1. gas-phase reaction Mo(cyclo[CH2CHCHCHCHCHCH])(CO)2 + HOSiH2OSiH2OH → MoH(cyclo[CH2CHCHCHCHCHCH])(OSiH2OSiH2OH)(CO)2, second reactant: a molecular model of a pair of neighbouring silanols; surface modeled: silica: transition-state theory with Eckart tunneling on ωB97M-V//ωB97X-D3(BJ) (remark: not checked against measurements; a proton relay through the neighboring OH wasn't searched, and can be far lower; overstated, as the saddle lies below the reactants) log10 of the high-pressure-limit rate constant (cm³ molecule⁻¹ s⁻¹) at 100 °C -15.9, log10 of the high-pressure-limit rate constant (cm³ molecule⁻¹ s⁻¹) at 200 °C -16.1, log10 of the high-pressure-limit rate constant (cm³ molecule⁻¹ s⁻¹) at 300 °C -16.2, log10 of the high-pressure-limit rate constant (cm³ molecule⁻¹ s⁻¹) at 400 °C -16.2
2. gas-phase ligand exchange Ir(MeCp)(chd) + AlCl3 → Ir(chd)Cl + Al(MeCp)Cl2, chd: 1,3-cyclohexadiene: transition-state theory with Eckart tunneling on PBE0-D3(BJ)//ωB97X-D3(BJ) (remark: not checked against measurements; in ωB97M-V at 300 °C it's limited by the products' separation, so only an upper bound) log10 of the high-pressure-limit rate constant (cm³ molecule⁻¹ s⁻¹) at 100 °C -28.2, log10 of the high-pressure-limit rate constant (cm³ molecule⁻¹ s⁻¹) at 200 °C -24.0, log10 of the high-pressure-limit rate constant (cm³ molecule⁻¹ s⁻¹) at 300 °C -21.2, log10 of the high-pressure-limit rate constant (cm³ molecule⁻¹ s⁻¹) at 400 °C -19.2